## BaZnC2O6 (R-3m)
HSE06@PBE results
computed band-gap energy: 5.08 eV

## AlTaCl₈ (P2)
DFT (PBE) results
remark: doubtful
directional harmonic mean hole mass ⟨1/m_h*⟩⁻¹: 4.742 m₀

## BaCd₃Se₄ (Pm3̄m)
DFT (PBE) results
computed band-gap energy: 0.00 eV

## B2 cesium bromide
DFT (PBEsol) results
compression modulus: 16 GPa
experiment: bulk modulus = 15.7 GPa (B2 (CsCl-type))

## CdSnO₂ (P4mm)
PBEsol+D3(BJ) results
ΔE_f: -1.06 eV/atom

## Ag₂CdSiSe₄ (Aem2)
HSE06@PBE results
computed band-gap energy: 1.37 eV

## TaMo₃S₈ (Pmm2)
GFN1-xTB (tight binding) results
remark: doubtful: it relaxed to a cell whose proportions differ from the given one's by over 8%
volume: 17.4 Å^3/atom

## SrAl₂TiO₆ (P4/mmm)
DFT (r2SCAN) results
volume: 9.8 Å^3/atom